ωB97X-D3(BJ) gives the gas-phase reaction HfCpCl3 + cyclo[OSiH2OSiH2OSiH2OSiH2] → Hf(OSiH2OSiH2OSiH2OSiH2Cl)CpCl2 (second reactant: a molecular model of a siloxane ring of four Si; surface modeled: silica) an entropy of reaction at 298 K and 1 bar of -191.7 J/(mol K) and a ΣZPE(products) − ΣZPE(reactants) of 2.4 kJ/mol.

HSE06 on r2SCAN geometries predicts that a Zn atom (bonded to 4 O; 3.27 Å from the defect) at an O vacancy (charge 0; the missing O was bonded to 1 In, 1 Ga and 1 Zn; nearest metals Ga at 1.4 Å, In at 1.8 Å, Zn at 2.4 Å, Zn at 3.2 Å and Zn at 3.3 Å) in amorphous phase of In-Ga-Zn-O with 1:1:2 cation stoichiometry (remark: such values missed their lab check; a learned potential made the glass) has a C_Q(⁶⁷Zn) of -18.6 MHz.

r2SCAN+rVV10 predicts that the polar Pca2₁ phase of Hf₀.₅Zr₀.₅O₂ with 6.25 cat.% In and 6.25 cat.% Ta (stress-free boundary conditions, one quasirandom Hf₁₄Zr₁₄In₂Ta₂O₆₄ simulation cell, whole-cell polarization switching that swaps polar and spacer layers) (remark: another path to the same state is lower) has a V/N_cation at the transition state of 35.53 Å3 and a computed energy gap (at the transition state) of 4.63 eV.

harmonic transition-state theory on RPBE//rev-vdW-DF2 predicts that the reaction Mo(CH3C(CH2)(CH3)N)((CH3)3CN)* → Mo((CH3)3CN)* + CH3C(CH2)(CH3)N* on Si-terminated Mo3Si(110) has a decadic logarithm of the forward rate coefficient in s⁻¹ at 200 °C of 3.5, a decadic logarithm of the forward rate coefficient in s⁻¹ at 300 °C of 5.3, a decadic logarithm of the forward rate coefficient in s⁻¹ at 400 °C of 6.5 and a log10 of the reverse reaction rate per site in s⁻¹ at unit coverages and 300 °C of 7.7.

r²SCAN predicts that wurtzite GaN doped with 33.3% Y on the cation sites ((0001) film under +3% biaxial strain, one quasirandom Ga₃₂Y₁₆N₄₈ supercell, lowest of the unconstrained polarization-reversal paths found, 48 f.u. reversed) (remark: not checked against measurements) has a switching barrier Eb of 45.5 meV per formula unit.

PBEsol gives the band of the antisymmetric deformation of SiH3 bonded to Si (2 modes per cell) at the reacting site after the step SiH4(g) → SiH3* + H* (at the two atoms of one dimer (bare Si and bare Si)) on clean Si0.75Ge0.25(001)-2×1 (cell covering 2.4 square nanometres) (remark: the product may have lower forms) a harmonic band position averaged over modes with intensities as weights of 885 cm-1.

CCSD(T)//ωB97X-D3(BJ) predicts that the gas-phase dissociative electron attachment e⁻ + Zn(SMe)2 → Zn(SMe) + SMe⁻ (remark: not checked against measurements) has a thermodynamic energy threshold E_thr at 0 K of 1.58 eV.

r²SCAN gives an In atom (bonded to 6 O; 3.47 Å from the defect) at interstitial H (charge -1; as H on metal; nearest metals Zn at 1.7 Å, In at 2.1 Å, Zn at 2.9 Å, Ga at 3.0 Å and In at 3.2 Å) in a-InGaZnO₄ (remark: not checked against measurements; a learned potential made the glass; usually not the lowest form at this charge; includes a lasting rearrangement of the glass; without the cell's charged background, about 0.2 eV higher per unit of positive charge; with the core hole its sign may differ) an initial-state indium 1s core-electron binding energy minus its mean value in the film without defects of -0.19 eV and an initial-state contribution to the In 1s binding energy shift, referenced to the same atom with no defect present of 0.07 eV.

r2SCAN-D4/SMD//B3LYP-D4 with 12 explicit outer waters predicts that the reaction of [Si(OH)₄] with C₇H₆O₃ in water to give [Si(C₇H₅O₃)(OH)₃] and H₂O (ligand, in any protonation state: salicylate) (remark: not checked against measurements, and ωB97M-V/SMD's mean absolute error on binding constants is 1.8 log units) has a decimal logarithm of the equilibrium constant K at 25 °C of -3.6.

ωB97X-D3(BJ) predicts that gaseous Mg(CF3)2 (name: bis(trifluoromethyl)magnesium) has a charge on the Mg atom from Hirshfeld population analysis (HPA) of 0.78 e and a Hirshfeld charge on each trifluoromethyl ligand of -0.39 e.

HSE06 predicts that a Zr atom (bonded to 6 O at 2.04 to 2.36 Å; 2.1 Å from the defect's centre; 6.3 Å into the orthorhombic Hf0.5Zr0.5O2 from the interface) at an O vacancy (charge 0; 5.7 Å into the orthorhombic Hf0.5Zr0.5O2 from the interface) in a stack of orthorhombic Hf₀.₅Zr₀.₅O₂(100) slab supported on non-crystalline SiO₂ (remark: one small model of the interface; the alloy is an ordered stand-in) has a q_Zr (IAO, ground state) of 1.34 e.

HSE06 gives an aluminum–vacancy defect pair (AlTi–VO) in rutile titanium dioxide (charge +2, spin 1/2, about C1 symmetry, nucleus: Ti with 6 O at 1.87 to 2.18 Å, 2.18 Å from the atom with the most spin) a ⁴⁷Ti isotropic hyperfine coupling constant of 2.73 MHz, an A_dip(⁴⁷Ti) (A∥ = A_iso + 2A_dip) of -0.13 MHz, a CQ(⁴⁷Ti) of -25.3 MHz, an asymmetry of the EFG tensor of 0.74, a Voronoi spin population of the atom of -0.017 electrons and an integrated s spin density inside the atomic PAW sphere of -0.001 electrons.

HSE06 gives a substitutional gallium impurity at the antimony site (GaSb) in orthorhombic antimony selenide (Wyckoff position 4c, 5-fold coordinated by Se, mean distance 2.84 Å, elemental reservoirs) (remark: a lower state may be missing; not checked against measurements) a defect formation energy ΔHD,q (q = -2, EF = EV) of 2.08 eV.

ωB97M-V//r2SCAN+rVV10 gives HCOOH precursor or reactant on a fluorinated hexagonal wurtzite ZnO(101̄0) surface with 11.9 fluorine atoms per nm² (coverage 0.75 per nm², reacted: split into CHO2 (on Zn) and H (on O), 1 O-H bond opened) (remark: not checked against measurements; the surface is metastable, as it has a lower form; other products may be lower) an adsorption energy of the reacted state relative to the gas-phase molecule (negative if exothermic) of -1.37 eV.

ωB97M-V//ωB97X-D3(BJ) gives the gas-phase reaction Si(OCH3)3(CH2CH2CH3) + SiH3NHSiH3 → Si(OCH3)2(N(SiH3)2)(CH2CH2CH3) + CH3OH (second reactant: a molecular model of an imide bridge; surface modeled: silicon nitride) (remark: not checked against measurements) a H(TS) − H(separated reactants) at 298 K on the singlet (S = 0) surface of 124.0 kJ/mol.

ωB97M-V//ωB97X-D3(BJ) predicts that the gas-phase dissociative electron attachment e⁻ + MnS2 → MnS⁻ + S (remark: not checked against measurements; spin-contaminated; a ground state's spin is unsure) has a thermodynamic energy threshold E_thr at 0 K of 1.19 eV.